Calculated properties

compound, symmetry, case, method, remark, highest Γ-point phonon frequency [cm-1]
L12 Ni3Ge, Pm-3m, -, DFT (PBEsol), without LO-TO splitting, 299
O5SeY2, Aem2, with the lattice vectors of Bi2SeO5, rVV10, without LO-TO splitting, 754
Al3As5In2, I-4m2, at p = 1 GPa, CAM-B3LYP, without LO-TO splitting, 396
MoRu2W, Pmmm, -, PET-OMat-S (machine-learned potential), without LO-TO splitting, 201
antiperovskite BiMg3N, -, -, r2SCAN meta-GGA, without LO-TO splitting, 418
Ti2RhN, R-3m, -, r2SCAN meta-GGA, without LO-TO splitting, 579
Ga2In3P2Sb3, R3m, -, r2SCAN meta-GGA, without LO-TO splitting, 319
CsCl-type rhodium aluminide, -, "+2% [110] uniaxial strain, lateral dimensions fixed", r2SCAN meta-GGA, without LO-TO splitting, 291
LuNiZn, P-62m, -, DFT (PBEsol), without LO-TO splitting, 227
Ag2AuSe4TiTl, P-42m, -, HSE12, without LO-TO splitting, 315
NiSiO3, R-3, on the lattice of NiGeO3, HSEsol, without LO-TO splitting, 736
FeGaRhZr, F-43m, at p = 12 GPa, DFT-LDA, without LO-TO splitting, 255